Relaxed structures from a DFT study of interstitial Si at the Frank partial of vacancy type in Si (Fd-3m)

They can include metastable forms and reference structures, such as a clean host or a free molecule. Learned potentials proposed many of the starting structures, and made any amorphous part.

The defect in the dipole's cell (Si617), relaxed in r2SCAN:
617
Lattice="21.269 -20.057 -2.2998 19.0102 20.057 1.6686 0 0 15.3992" pbc="T T T"
Si 34.026 -6.042 -0.585
Si 34.037 -3.639 -0.613
Si 36.274 -2.782 -0.621
Si 31.862 -7.08 -0.532
Si 29.392 -3.654 -0.534
Si 20.709 -16.536 -0.351
Si 22.983 -13.42 -0.359
Si 22.995 -11.08 -0.36
Si 29.713 -10.617 -0.437
Si 25.217 -10.249 -0.386
Si 25.207 -7.92 -0.38
Si 27.384 -7.023 -0.416
Si 27.336 -4.726 -0.389
Si 18.612 -1.136 -0.362
Si 18.437 -17.28 -0.348
Si 20.73 -14.191 -0.343
Si 16.193 -13.308 -0.31
Si 16.201 -10.948 -0.298
Si 18.481 -10.338 -0.329
Si 18.494 -8.02 -0.333
Si 20.732 -7.301 -0.35
Si 14.018 -6.874 -0.294
Si 20.719 -4.993 -0.34
Si 14.036 -4.541 -0.328
Si 16.342 -4.166 -0.34
Si 22.918 -4.225 -0.342
Si 22.79 -1.94 -0.29
Si 11.759 -9.703 -0.201
Si 11.728 -7.317 -0.167
Si 24.904 -1.114 -0.201
Si 7.354 -6.049 -0.09
Si 24.833 1.15 -0.103
Si 7.39 -3.633 -0.046
Si 9.66 -2.885 -0.049
Si 2.82 -0.385 0.039
Si 7.314 0.434 0.13
Si 27.096 1.44 0.098
Si 9.55 -0.351 0.243
Si 30.785 0.457 1.094
Si 32.986 -0.408 1.176
Si 32.878 -2.854 1.292
Si 13.19 -1.366 1.278
Si 39.702 -0.382 1.297
Si 37.455 0.394 1.268
Si 30.71 -6.362 1.394
Si 30.708 -3.934 1.378
Si 15.469 -1.136 1.436
Si 30.64 2.966 1.358
Si 32.907 3.688 1.353
Si 32.93 6.1 1.396
Si 26.37 -13.279 1.545
Si 26.39 -10.908 1.537
Si 28.578 -9.921 1.505
Si 28.6 -7.542 1.502
Si 15.437 1.128 1.533
Si 28.555 7.368 1.469
Si 28.522 9.753 1.507
Si 21.863 -17.293 1.572
Si 24.121 -16.5 1.569
Si 17.318 -14.121 1.608
Si 24.139 -14.14 1.564
Si 19.594 -13.427 1.588
Si 19.616 -11.089 1.593
Si 21.868 -10.331 1.57
Si 15.108 -10.088 1.635
Si 21.879 -7.998 1.575
Si 15.104 -7.744 1.625
Si 17.394 -7.24 1.595
Si 24.103 -7.168 1.555
Si 17.414 -4.942 1.587
Si 24.094 -4.839 1.577
Si 19.631 -4.227 1.587
Si 26.284 -3.919 1.555
Si 12.966 -3.651 1.596
Si 19.626 -1.921 1.571
Si 21.773 -1.154 1.631
Si 17.545 1.949 1.609
Si 26.256 4.591 1.642
Si 26.266 6.922 1.609
Si 21.797 10.358 1.647
Si 24.078 10.983 1.61
Si 24.09 13.344 1.62
Si 12.835 -10.635 1.705
Si 26.093 -1.611 1.716
Si 21.696 1.147 1.687
Si 17.362 4.228 1.682
Si 23.954 4.188 1.659
Si 12.778 4.417 1.742
Si 19.563 5.005 1.671
Si 19.548 7.312 1.676
Si 14.99 7.807 1.717
Si 21.786 8.039 1.653
Si 15.017 10.168 1.717
Si 17.246 11.043 1.686
Si 17.272 13.395 1.682
Si 19.528 14.185 1.66
Si 19.556 16.535 1.666
Si 21.831 17.289 1.658
Si 8.411 -6.989 1.817
Si 10.656 -6.362 1.783
Si 10.661 -3.946 1.834
Si 23.833 1.918 1.794
Si 12.803 6.794 1.758
Si 10.565 10.576 1.783
Si 3.972 -3.553 1.907
Si 6.243 -2.803 1.896
Si 3.996 2.793 1.943
Si 10.698 3.139 1.935
Si 6.233 3.65 1.937
Si 6.241 6.041 1.914
Si 8.421 7.038 1.884
Si 6.196 -0.392 2.028
Si 27.688 0.114 2.019
Si 3.959 0.402 1.977
Si 10.572 0.674 2.226
Si 29.732 -0.667 2.903
Si 12.614 -0.12 3.146
Si 34.094 0.413 3.133
Si 34.018 -3.647 3.228
Si 36.263 -2.789 3.222
Si 36.323 -0.395 3.184
Si 31.853 -7.076 3.315
Si 34.021 -6.047 3.262
Si 29.573 -3.144 3.268
Si 34.037 2.829 3.259
Si 36.306 3.571 3.253
Si 29.623 4.002 3.318
Si 31.869 7.035 3.338
Si 29.717 -10.624 3.421
Si 27.472 -6.818 3.433
Si 16.467 -1.899 3.382
Si 29.622 6.416 3.371
Si 27.442 10.682 3.449
Si 18.444 -17.277 3.502
Si 20.716 -16.526 3.499
Si 20.742 -14.176 3.507
Si 22.998 -13.392 3.491
Si 16.185 -13.317 3.541
Si 23.024 -11.041 3.49
Si 18.477 -10.342 3.522
Si 25.253 -10.175 3.464
Si 18.489 -8.024 3.518
Si 25.281 -7.817 3.469
Si 20.727 -7.305 3.503
Si 20.716 -4.998 3.51
Si 14.035 -4.541 3.523
Si 27.498 -4.438 3.454
Si 16.341 -4.167 3.512
Si 22.915 -4.228 3.509
Si 18.612 -1.136 3.488
Si 18.546 1.163 3.54
Si 14.228 1.583 3.453
Si 25.174 7.783 3.538
Si 25.17 10.126 3.527
Si 16.196 -10.955 3.552
Si 11.758 -9.705 3.647
Si 14.017 -6.874 3.555
Si 22.766 -1.945 3.565
Si 24.879 -1.135 3.635
Si 20.687 1.934 3.604
Si 27.324 3.679 3.559
Si 13.978 3.867 3.643
Si 20.658 4.24 3.592
Si 16.167 4.821 3.618
Si 22.875 4.961 3.584
Si 16.158 7.148 3.634
Si 22.888 7.26 3.575
Si 18.385 7.995 3.607
Si 18.398 10.328 3.606
Si 13.876 10.887 3.649
Si 20.652 11.097 3.578
Si 13.899 13.267 3.637
Si 20.676 13.437 3.58
Si 16.127 14.138 3.611
Si 22.953 14.142 3.554
Si 16.148 16.502 3.602
Si 18.408 17.298 3.595
Si 11.727 -7.318 3.682
Si 24.839 1.135 3.727
Si 11.669 7.481 3.699
Si 11.703 9.869 3.7
Si 7.354 -6.047 3.758
Si 7.389 -3.632 3.803
Si 9.66 -2.884 3.8
Si 9.563 6.311 3.808
Si 2.82 -0.385 3.889
Si 0.573 0.387 3.862
Si 27.116 1.384 3.873
Si 7.37 2.867 3.865
Si 9.552 3.882 3.854
Si 7.314 0.433 3.98
Si 9.55 -0.351 4.093
Si 30.739 0.372 4.891
Si 32.972 -0.417 5.027
Si 13.194 -1.366 5.129
Si 39.707 -0.383 5.148
Si 37.464 0.395 5.119
Si 30.712 -6.318 5.234
Si 30.724 -3.878 5.201
Si 32.903 -2.857 5.161
Si 30.624 2.92 5.188
Si 32.892 3.665 5.199
Si 32.921 6.084 5.245
Si 28.577 -9.891 5.345
Si 28.612 -7.501 5.345
Si 15.475 -1.137 5.289
Si 28.549 7.375 5.316
Si 21.867 -17.29 5.42
Si 24.124 -16.494 5.417
Si 24.144 -14.132 5.412
Si 19.599 -13.421 5.436
Si 26.372 -13.265 5.392
Si 19.623 -11.083 5.441
Si 26.397 -10.889 5.383
Si 21.877 -10.319 5.418
Si 21.894 -7.986 5.421
Si 17.394 -7.239 5.445
Si 24.121 -7.145 5.401
Si 17.416 -4.941 5.438
Si 24.121 -4.816 5.419
Si 19.635 -4.227 5.439
Si 26.311 -3.866 5.403
Si 12.965 -3.65 5.445
Si 19.622 -1.921 5.426
Si 15.436 1.127 5.383
Si 28.518 9.758 5.355
Si 17.322 -14.118 5.456
Si 15.108 -10.086 5.484
Si 15.104 -7.743 5.475
Si 21.767 -1.154 5.489
Si 21.704 1.147 5.535
Si 17.542 1.949 5.46
Si 17.364 4.228 5.532
Si 23.952 4.179 5.507
Si 26.254 4.573 5.484
Si 19.564 5.004 5.522
Si 26.265 6.909 5.451
Si 19.548 7.311 5.526
Si 21.786 8.038 5.504
Si 21.797 10.357 5.497
Si 17.246 11.043 5.537
Si 24.076 10.986 5.459
Si 24.089 13.346 5.47
Si 17.271 13.396 5.533
Si 19.528 14.185 5.511
Si 19.558 16.535 5.517
Si 21.832 17.289 5.508
Si 12.835 -10.634 5.553
Si 10.655 -6.361 5.631
Si 26.083 -1.574 5.572
Si 23.848 1.906 5.633
Si 12.778 4.416 5.594
Si 12.804 6.793 5.612
Si 14.99 7.808 5.568
Si 15.017 10.169 5.569
Si 10.563 10.579 5.633
Si 8.409 -6.985 5.665
Si 10.661 -3.945 5.683
Si 6.244 -2.804 5.747
Si 8.423 7.034 5.739
Si 3.972 -3.553 5.758
Si 3.96 0.401 5.827
Si 3.998 2.792 5.793
Si 10.698 3.138 5.786
Si 6.234 3.648 5.788
Si 6.243 6.039 5.767
Si 6.197 -0.393 5.878
Si 27.689 0.144 5.858
Si 10.571 0.674 6.076
Si 29.729 -0.651 6.767
Si 36.326 -0.392 7.03
Si 12.613 -0.12 6.995
Si 34.095 0.414 6.975
Si 34.021 -6.037 7.12
Si 34.027 -3.638 7.1
Si 29.593 -3.124 7.126
Si 36.268 -2.786 7.079
Si 34.039 2.83 7.105
Si 36.308 3.574 7.1
Si 29.624 4.01 7.142
Si 31.843 -7.041 7.167
Si 16.475 -1.897 7.237
Si 29.621 6.423 7.209
Si 31.869 7.036 7.185
Si 18.449 -17.273 7.348
Si 20.72 -16.523 7.346
Si 23.001 -13.386 7.339
Si 23.029 -11.035 7.338
Si 29.714 -10.602 7.265
Si 25.258 -10.165 7.312
Si 25.291 -7.805 7.316
Si 20.738 -7.297 7.349
Si 27.48 -6.799 7.281
Si 27.517 -4.419 7.3
Si 18.622 -1.137 7.349
Si 14.23 1.581 7.304
Si 27.439 10.689 7.295
Si 20.746 -14.172 7.355
Si 16.194 -13.306 7.388
Si 16.203 -10.946 7.4
Si 18.484 -10.334 7.37
Si 18.498 -8.017 7.366
Si 14.017 -6.872 7.404
Si 20.734 -4.99 7.358
Si 14.034 -4.539 7.371
Si 16.339 -4.165 7.359
Si 22.937 -4.219 7.356
Si 22.773 -1.938 7.423
Si 18.547 1.162 7.388
Si 20.689 1.931 7.449
Si 27.327 3.689 7.409
Si 20.658 4.238 7.443
Si 22.877 4.953 7.436
Si 22.889 7.255 7.424
Si 25.173 7.781 7.38
Si 25.169 10.125 7.373
Si 20.653 11.098 7.428
Si 20.676 13.437 7.43
Si 22.953 14.142 7.404
Si 18.402 17.297 7.442
Si 11.758 -9.7 7.494
Si 11.728 -7.315 7.531
Si 24.883 -1.12 7.5
Si 13.981 3.864 7.492
Si 16.168 4.82 7.467
Si 16.16 7.148 7.484
Si 18.386 7.995 7.456
Si 18.399 10.328 7.456
Si 13.874 10.89 7.5
Si 13.892 13.27 7.49
Si 16.123 14.138 7.461
Si 16.139 16.501 7.451
Si 7.354 -6.049 7.61
Si 24.843 1.147 7.582
Si 11.668 7.486 7.55
Si 11.7 9.876 7.551
Si 7.389 -3.634 7.654
Si 9.66 -2.885 7.65
Si 2.821 -0.385 7.739
Si 0.577 0.39 7.712
Si 27.118 1.399 7.722
Si 7.37 2.866 7.716
Si 9.553 3.881 7.706
Si 9.565 6.31 7.661
Si 7.314 0.433 7.83
Si 9.55 -0.353 7.942
Si 30.761 0.452 8.701
Si 32.973 -0.399 8.872
Si 32.878 -2.841 9.016
Si 13.19 -1.366 8.977
Si 39.708 -0.381 8.996
Si 37.466 0.398 8.966
Si 30.639 2.966 9.011
Si 32.907 3.687 9.043
Si 30.699 -6.295 9.093
Si 30.684 -3.84 9.107
Si 15.469 -1.137 9.137
Si 32.931 6.1 9.093
Si 26.371 -13.265 9.24
Si 26.396 -10.889 9.231
Si 28.574 -9.885 9.194
Si 28.609 -7.492 9.197
Si 24.127 -7.142 9.249
Si 15.439 1.127 9.234
Si 28.546 7.392 9.152
Si 28.516 9.769 9.199
Si 21.865 -17.289 9.27
Si 24.123 -16.494 9.267
Si 17.328 -14.111 9.304
Si 24.143 -14.132 9.261
Si 19.603 -13.417 9.284
Si 19.627 -11.078 9.289
Si 21.88 -10.315 9.266
Si 15.114 -10.079 9.332
Si 21.899 -7.983 9.269
Si 15.108 -7.737 9.322
Si 17.398 -7.234 9.292
Si 17.417 -4.938 9.283
Si 24.137 -4.813 9.27
Si 19.635 -4.224 9.281
Si 26.335 -3.868 9.26
Si 12.966 -3.651 9.296
Si 19.644 -1.919 9.286
Si 17.547 1.949 9.311
Si 26.253 4.591 9.327
Si 26.263 6.923 9.298
Si 21.798 10.357 9.346
Si 24.078 10.983 9.309
Si 24.09 13.344 9.32
Si 12.839 -10.623 9.401
Si 26.119 -1.572 9.42
Si 21.797 -1.156 9.361
Si 21.697 1.144 9.383
Si 17.363 4.228 9.382
Si 23.955 4.178 9.364
Si 12.78 4.412 9.441
Si 19.564 5.004 9.371
Si 19.549 7.311 9.376
Si 14.991 7.808 9.417
Si 21.787 8.038 9.352
Si 15.018 10.17 9.418
Si 17.246 11.043 9.386
Si 17.27 13.396 9.382
Si 19.528 14.185 9.36
Si 19.553 16.535 9.366
Si 21.829 17.289 9.358
Si 8.411 -6.989 9.518
Si 10.655 -6.362 9.482
Si 10.661 -3.946 9.534
Si 23.837 1.903 9.484
Si 12.807 6.788 9.456
Si 10.559 10.604 9.478
Si 3.971 -3.554 9.607
Si 6.243 -2.804 9.596
Si 3.998 2.795 9.643
Si 10.7 3.134 9.634
Si 6.234 3.653 9.636
Si 6.243 6.046 9.614
Si 8.421 7.048 9.584
Si 6.196 -0.393 9.728
Si 27.728 0.154 9.694
Si 3.96 0.403 9.677
Si 10.572 0.671 9.926
Si 29.798 -0.573 10.571
Si 12.613 -0.12 10.845
Si 34.104 0.42 10.822
Si 34.013 -3.631 10.946
Si 36.261 -2.784 10.93
Si 36.329 -0.39 10.877
Si 34.05 2.842 10.95
Si 36.316 3.581 10.945
Si 31.856 -7.085 10.984
Si 34.018 -6.037 10.967
Si 29.626 4.067 10.958
Si 29.619 6.46 11.046
Si 31.875 7.052 11.031
Si 29.715 -10.624 11.101
Si 27.471 -6.807 11.138
Si 29.557 -3.031 11.098
Si 16.467 -1.898 11.082
Si 18.442 -17.273 11.2
Si 20.715 -16.525 11.197
Si 20.743 -14.175 11.205
Si 22.998 -13.391 11.188
Si 16.21 -13.286 11.237
Si 23.025 -11.04 11.187
Si 16.211 -10.932 11.249
Si 18.49 -10.327 11.218
Si 25.254 -10.174 11.162
Si 18.499 -8.012 11.213
Si 25.284 -7.816 11.167
Si 20.736 -7.295 11.195
Si 20.723 -4.989 11.201
Si 14.037 -4.54 11.222
Si 27.517 -4.425 11.18
Si 16.343 -4.166 11.209
Si 22.923 -4.225 11.194
Si 18.611 -1.135 11.19
Si 18.553 1.164 11.241
Si 14.229 1.582 11.153
Si 25.176 7.781 11.234
Si 25.17 10.124 11.225
Si 27.442 10.683 11.15
Si 11.76 -9.701 11.346
Si 14.019 -6.873 11.254
Si 22.831 -1.94 11.293
Si 20.696 1.934 11.304
Si 27.333 3.729 11.252
Si 13.979 3.866 11.342
Si 20.658 4.241 11.293
Si 16.167 4.821 11.317
Si 22.876 4.961 11.284
Si 16.159 7.148 11.333
Si 22.89 7.26 11.274
Si 18.386 7.995 11.306
Si 18.399 10.328 11.306
Si 13.875 10.89 11.349
Si 20.653 11.097 11.277
Si 13.895 13.271 11.34
Si 20.676 13.437 11.279
Si 16.125 14.139 11.311
Si 22.953 14.141 11.253
Si 16.141 16.503 11.305
Si 18.403 17.299 11.295
Si 11.728 -7.316 11.381
Si 24.966 -1.139 11.379
Si 24.825 1.133 11.431
Si 11.67 7.481 11.39
Si 11.704 9.869 11.385
Si 7.355 -6.05 11.46
Si 7.389 -3.634 11.504
Si 9.66 -2.886 11.5
Si 27.082 1.444 11.51
Si 9.565 6.308 11.502
Si 2.82 -0.385 11.589
Si 0.574 0.39 11.562
Si 7.37 2.866 11.563
Si 9.553 3.88 11.551
Si 7.314 0.432 11.679
Si 9.55 -0.352 11.793
Si 30.829 0.673 12.417
Si 32.955 -0.379 12.712
Si 13.19 -1.366 12.828
Si 39.704 -0.381 12.847
Si 37.461 0.399 12.818
Si 30.687 3.084 12.814
Si 30.73 -6.411 12.926
Si 30.751 -4.011 12.912
Si 32.872 -2.85 12.88
Si 32.95 3.74 12.887
Si 32.951 6.136 12.943
Si 28.575 -9.926 13.034
Si 28.599 -7.55 13.037
Si 15.469 -1.137 12.986
Si 28.554 7.375 13.018
Si 21.861 -17.293 13.12
Si 24.12 -16.501 13.116
Si 24.138 -14.141 13.11
Si 19.597 -13.426 13.135
Si 26.369 -13.281 13.087
Si 19.617 -11.088 13.139
Si 26.389 -10.911 13.078
Si 21.868 -10.333 13.116
Si 21.878 -8.002 13.117
Si 17.398 -7.236 13.143
Si 24.102 -7.18 13.096
Si 17.418 -4.939 13.135
Si 24.075 -4.853 13.117
Si 19.637 -4.225 13.133
Si 26.257 -3.932 13.113
Si 12.966 -3.651 13.145
Si 19.629 -1.919 13.122
Si 15.437 1.127 13.083
Si 28.521 9.758 13.058
Si 17.321 -14.116 13.155
Si 15.112 -10.082 13.184
Si 15.107 -7.74 13.174
Si 21.777 -1.152 13.186
Si 21.711 1.149 13.239
Si 17.544 1.95 13.159
Si 17.363 4.229 13.231
Si 23.955 4.188 13.209
Si 26.257 4.585 13.189
Si 19.563 5.005 13.221
Si 26.267 6.918 13.154
Si 19.548 7.312 13.226
Si 21.787 8.039 13.202
Si 21.798 10.358 13.196
Si 17.246 11.043 13.236
Si 24.078 10.983 13.159
Si 24.09 13.344 13.17
Si 17.271 13.396 13.232
Si 19.528 14.185 13.21
Si 19.557 16.535 13.215
Si 21.831 17.289 13.207
Si 12.837 -10.627 13.255
Si 10.656 -6.363 13.332
Si 26.205 -1.595 13.337
Si 23.854 1.916 13.341
Si 12.778 4.417 13.291
Si 12.803 6.795 13.306
Si 14.991 7.808 13.266
Si 15.018 10.169 13.267
Si 10.565 10.573 13.313
Si 8.411 -6.99 13.368
Si 10.661 -3.946 13.383
Si 6.244 -2.804 13.446
Si 28.83 -1.953 13.414
Si 8.422 7.034 13.426
Si 3.972 -3.553 13.457
Si 3.959 0.401 13.526
Si 3.997 2.792 13.491
Si 10.698 3.139 13.484
Si 6.233 3.648 13.484
Si 6.242 6.039 13.459
Si 6.196 -0.393 13.578
Si 27.709 0.384 13.55
Si 10.571 0.674 13.775
Si 29.883 -0.138 14.323
Si 36.316 -0.388 14.728
Si 12.613 -0.119 14.695
Si 34.085 0.427 14.666
Si 34.034 2.846 14.805
Si 36.306 3.576 14.801
Si 29.645 4.003 14.845
Si 16.467 -1.898 14.932
Si 29.63 6.416 14.915
Si 31.875 7.046 14.888
Si 14.229 1.583 15.003
Si 27.443 10.681 15.001
Si 18.549 1.164 15.087
Si 27.338 3.714 15.119
Si 20.657 4.241 15.142
Si 22.875 4.962 15.134
Si 22.889 7.261 15.124
Si 25.176 7.781 15.086
Si 25.171 10.124 15.076
Si 20.653 11.098 15.127
Si 20.676 13.437 15.129
Si 22.954 14.141 15.103
Si 18.405 17.298 15.143
Si 20.691 1.935 15.15
Si 13.978 3.867 15.192
Si 16.166 4.821 15.167
Si 16.159 7.148 15.183
Si 11.667 7.486 15.245
Si 18.385 7.995 15.156
Si 11.699 9.876 15.241
Si 18.399 10.328 15.155
Si 13.874 10.889 15.198
Si 13.895 13.268 15.185
Si 16.125 14.139 15.16
Si 16.144 16.503 15.151
Si 0.573 0.388 15.412
Si 7.369 2.868 15.413
Si 9.552 3.883 15.403
Si 9.562 6.313 15.354
